TiN(111), with a full layer of O in the places of the next N, and H on one O in three, reaction O-H* + HfCl4 → O-HfCl3* + HCl at a full inhibitor layer of 3-hexyne (bound by hexyne + H* → C6H11*; 3.1 per nm²), 1.62 nm² cell, gas at 10 Pa; transition-state theory on optB88-vdW//r2SCAN+rVV10 (remark: not checked against measurements; from a constrained structure, not a true saddle; the separated products may be too high; the true top may be higher; with estimated vibrations); log10(r_net / s⁻¹) per site at 150 °C, competing reactions neglected: -15.1; log10(r_net / s⁻¹) per site at 250 °C, competing reactions neglected: -12.6; log10(r_net / s⁻¹) per site at 350 °C, competing reactions neglected: -10.8
bare Cu(111) surface, bis(ethylcyclopentadienyl)ruthenium adsorbed on a full inhibitor layer of butyltrihydroxysilane (bound by Si(nBu)(OH)3 → SiC4H11O3* + ½ H2; 5.4 per nm²), less one molecule per cell,, lateral cell area: 1.48 nm²; transition-state theory on r2SCAN+rVV10 (remark: not checked against measurements; the reference layer relaxed to a lower form; with estimated vibrations); log10 of the molecular desorption rate constant in s⁻¹ at 150 °C: 12.9
amorphous SiO₂ surface bearing 4.1 OH groups per nm², tricarbonyl(trimethylenemethane)ruthenium adsorbed on a full inhibitor layer of phenol (bound by phenol + OH* → C6H5O* + H2O; 4.1 per nm²), less one molecule per cell,, lateral cell area: 1.45 nm²; rev-vdW-DF2//r2SCAN+rVV10 (remark: not checked against measurements; one patch of a glass that a learned potential made; the slab has a lower form); adsorption energy of the intact molecule, negative when bound: -0.55 eV
amorphous HfO₂ surface bearing 6.7 OH groups per nm², reaction O-H* + HfCp(OMe)3 → O-Hf(OMe)3* + CpH (HfCp(OMe)3 = (cyclopentadienyl)trimethoxohafnium) at a full inhibitor layer of butanethiol (bound by BuSH + OH* → C4H9S* + H2O; 3.3 per nm²), less one molecule per cell,, lateral cell area: 1.19 nm²; rev-vdW-DF2//r2SCAN+rVV10 (remark: not checked against measurements; one patch of a glass that a learned potential made); energy of the transition state with respect to the separated reactants: 0.01 eV; Ea from the adsorbed state: 1.26 eV; shift of the transition-state energy by the inhibitor, inhibited less uninhibited surface, each at its best site: 1.29 eV; final-state energy with products adsorbed, relative to reactants at infinite separation: -0.76 eV; reaction energy to the fully separated products, referenced to the separated reactants: -0.53 eV
bare Ru(0001) surface, reaction Ru(tmm)(CO)3 → C7H5O3Ru* + H* (by C-H scission; Ru(tmm)(CO)3 = tricarbonyl(trimethylenemethane)ruthenium) at a full inhibitor layer of (dimethylamino)dimethyl(octyl)silane (bound by SiMe2(nOct)(NMe2) → SiC12H28N* + ½ H2; 1.9 per nm²), less one molecule per cell,, lateral cell area: 1.57 nm²; rev-vdW-DF2//r2SCAN+rVV10 (remark: not checked against measurements; the reference layer relaxed to a lower form); final-state energy with products adsorbed, relative to reactants at infinite separation: -1.15 eV
bare W(110) surface, reaction C5H14NSi* + H2 → SiMe3(NMe2) + H* at a full inhibitor layer of (dimethylamino)trimethylsilane (bound by SiMe3(NMe2) → SiC5H14N* + ½ H2; 2.0 per nm²), lateral cell area: 1.48 nm²; rev-vdW-DF2//r2SCAN+rVV10 (remark: r2SCAN+rVV10 missed its lab check on layers' densities and losses; the saddle may be that of another motion); Ea from the adsorbed state: 0.30 eV; energy of the transition state with respect to the separated reactants: 0.26 eV; highest energy barrier from a minimum lying on the path itself: 1.41 eV